Crystal & Symmetry & Method & RPA formation energy of the compound per Ba atom [eV] \\
\hline
BaAl$_4$ & I4/mmm, tetragonal & derived from the RPA on formation and cohesion (on PBEsol's orbitals) & -1.59 \\